Simulation summary

KAg<sub>5</sub>Cd<sub>7</sub>(011) surface (No. 44), sites: 1
functional: RPA, on RPBE's structures
remark: relaxed again to a volume 10% larger than its try's
ΔE<sub>ads</sub> of N<sub>2</sub> at the RPA level: -0.11 eV